Q: What does DFT (LDA) give for SSeV (P$\bar{6}$m2) (in the unit cell of WSeS)?
A: The DOS within ~0.4 eV of E$_{F}$ is 0.659 states/eV per atom, the spin polarisation in the vicinity of the Fermi level is -6.86 % and the maximum spin magnetic moment on a single atom is 0.568 Bohr magnetons.